Calculated properties

TaNb3O8 (Cmmm, No. 65), under +3.6% shear between [010] and [100] by r2SCAN meta-GGA -> electronic density of states near the Fermi level (within about 0.4 eV) 0.345 states/eV per atom, energy relative to the unstrained structure 2.187 meV atom⁻¹, stress in shear 1.665 GPa
WTa3SeTe7 (Pm, No. 6) by r²SCAN+rVV10 -> crystal density 9.060 g/cm³, mean NN distance 2.754 angstrom, unit cell dimension a 6.520 angstrom, b-axis length 3.519 angstrom, c-axis length 13.57 angstrom, cell angle beta (conventional cell) 90.51 deg